Formula	System	Theory	Remark	Result
a-InGaZnO4 cooled at a rate of 270 × 10¹² K/s	nearest metal to an H on metal at interstitial H (charge -1)	LAK ΔSCF on r2SCAN geometries	not checked against measurements; a learned potential made the glass; without the cell's charged background, about 0.2 eV higher per unit of positive charge; some sites include a lasting rearrangement of the glass; most sites probably have a lower form	core-level In 3d binding-energy shift (relative to its element's mean in the defect-free film, lowest of 6 sites where that is In) -0.66 eV; core-level In 3d binding-energy shift (relative to its element's mean in the defect-free film, highest of 6 sites where that is In) 0.21 eV
glassy In2O3	In atom (neighbours O at 2.03, 2.05, 2.06 and 2.12 Å; nearest metal In at 3.33 Å; 2.32 Å from the defect) at an O vacancy (charge +2; the missing O was bonded to 4 In; nearest metals In at 2.2 Å, In at 2.3 Å, In at 2.3 Å, In at 2.7 Å and In at 3.6 Å)	HSE06 ΔSCF on r2SCAN geometries	not checked against measurements; a learned potential made the glass; includes a lasting rearrangement of the glass; without the cell's charged background, about 0.2 eV higher per unit of positive charge	core-level In 3d binding-energy shift (relative to its element's mean in the defect-free film) 0.10 eV